1. monoclinic Ga₂O₃, C_{O}-Li_{Ga} pair, charge +1, spin 1/2, on the Ga site with 6 O at a mean 2.00 Å and the O site with 4 Ga at a mean 2.01 Å, about Cs symmetry, nucleus: Ga with 4 O at 1.82 to 1.90 Å, 2.94 Å from the atom with the most spin, mean of 2 alike: DD-PBE0 on HSE06 geometries (remark: this charge is never the stable one) nuclear quadrupole coupling constant (NQCC) of gallium-69 17.0 MHz, N↑ − N↓ in the atom's Voronoi cell 0.016 electrons
2. wurtzite GaN (P63mc), Al on Ga's site next to Ca on Ga's site, charge +1, spin 1, about C1 symmetry, nucleus: Ga with 4 N at 1.93 to 1.96 Å, 1.96 Å from the atom with the most spin: PBEsol on HSE06 geometries nuclear quadrupole coupling constant (NQCC) of gallium-69 13.8 MHz, N↑ − N↓ in the atom's Voronoi cell -0.002 electrons